Computed values

At the LDA level, wz-ZnO with a cation-site Cd concentration of 25% ((0001) film, ε_xx = ε_yy = +1%, single SQS cell (Zn₃₆Cd₁₂O₄₈)) (remark: the same calculation in r2SCAN+rVV10 missed its lab check; the gap is narrow, which makes responses unsure) shows an ε_∞,⊥ of 6.47 and an electronic dielectric constant along [0001] of 6.18.

According to r2SCAN, wurtzite Al0.67Sc0.33N with La on 16.7% of the cation sites (stress-free, one quasi-random Al24Sc16La8N48 cell) (remark: the same calculation in r2SCAN+rVV10 missed its lab check) has an ε_∞,⊥ of 5.80 and an electronic dielectric constant along [0001] of 5.91.

At the PBEsol level, wz-Ga₀.₇₅Sc₀.₂₅N with a cation-site Lu concentration of 12.5% (fully relaxed, single Ga₃₀Sc₁₂Lu₆N₄₈ SQS) (remark: the same calculation in r2SCAN+rVV10 missed its lab check) shows an ε_∞,⊥ of 6.31 and an electronic dielectric constant along [0001] of 6.58.

According to r2SCAN, wurtzite GaN with 8.33% Mg and 8.33% Si on the cation sublattice (fully relaxed, single Ga₄₀Mg₄Si₄N₄₈ SQS) (remark: the same calculation in r2SCAN+rVV10 missed its lab check) has an ε_∞,⊥ of 5.20 and an electronic dielectric constant along [0001] of 5.36.